DFT results

Compound & Space group & System & Functional & Remark & Magnetic moment [μB per atom] \\
\hline
VSnS4 & P3m1, no. 156 & - & LDA & - & 0.2 \\
Zr4Mn2C & Fd-3m & - & PBE & - & 0.5 \\
PrTiO2S & P4/mmm, no. 123 & - & LAK & not the ground state & 0.5 \\
V2WMoS8 & P-6m2, no. 187 & -0.75% biaxial strain parallel to (0001) & RPBE & - & 0.1 \\